{"compound": "monoclinic RbCuTiTe2Se", "space_group": "P2_1/m, no. 11", "method": "r2SCAN+rVV10", "net magnetization [μB/atom]": 0.01}